Computed values

Within HSE06 hybrid DFT, a substitutional lithium impurity at the zinc site (Li_Zn) (site 2 of 4) in Cd₂Zn₄STe₅ (space group P1) (on 1 of 8 sublattice sites) is found to have a calculated max. energy gap near E_F of 1.812 eV and a calculated E_gap (HOMO-LUMO) of 0.000 eV. TiNbI6 (space group C2/m) was studied in HSE06+D3(BJ), where its largest atomic spin magnetic moment equals 0.981 μ_B. ZrNH (space group P4/nmm) was studied in LAK, where its lowest photon energy hν with α ≥ 10 μm⁻¹ equals 2.808 eV, its reflectivity R(λ = 589 nm) equals 25.89 %, its refractive index n (λ = 589 nm) equals 3.072, its optical extinction coefficient at a wavelength of 589 nm equals 0.014, its refractive index n (λ = 193 nm) equals 2.254 and its optical extinction coefficient at a wavelength of 193 nm equals 1.844. Within GGA-PBEsol, a (10-10)-oriented slab of BaCa₃Pd (film thickness ~14 Å, plane indexed on the ordered lattice, Eu replacing the outermost Ba atoms) is found to have a mean density of states in a window of roughly ±0.2 eV centred on E_F of 0.879 states/eV per atom, a spin polarization P close to the Fermi level of 13.39 % and a largest atomic spin magnetic moment of 7.158 μ_B.